With DFT-r2SCAN, we obtain for KNaCaSn (F-43m) a volume of 31 Å³/atom.